Calculated properties

compound & system & functional & remark & result \\
\hline
bare amorphous HfO₂ substrate & aniline adsorbed, 1.19 nm² cell, gas at 10 Pa & transition-state theory on r²SCAN+rVV10 & one patch of a glass that a learned potential made & log₁₀ of the equilibrium fractional surface coverage of the undissociated molecule at 250 °C, reactions excluded 0.0 \\
a-InGaZnO₄ (low density, 5.53 g/cc) & O atom (bonded to 1 In, 1 Ga and 1 Zn; 2.78 Å from the defect) at an O vacancy (charge 0; the missing O was bonded to 1 In, 2 Ga and 1 Zn; nearest metals Ga at 1.7 Å, Zn at 1.8 Å, In at 2.4 Å, Ga at 2.5 Å and Ga at 3.4 Å) & r²SCAN & such values missed their lab check; a learned potential made the glass & C_Q(¹⁷O) 4.70 MHz; EFG asymmetry parameter η 0.50 \\
gas-phase dissociative ionization e⁻ + PH2(vinyl) → PH(vinyl) + H⁺ + 2 e⁻ & - & r²SCAN-D4//ωB97X-D3(BJ) & not checked against measurements & reaction threshold energy from thermochemistry at 0 K 16.63 eV \\
pristine rutile SnO₂(110) & etch step CHF3(g) → CF2 (near the surface, with no covalent bond to it) + F (on 1 Sn) + H (on 1 O) (CHF3 breaking its C-F bond), 1.29 nm² cell & r²SCAN+rVV10 & not checked against measurements; sensitive to the slab's thickness; the product is barely a minimum & activation energy of the reverse reaction 0.02 eV \\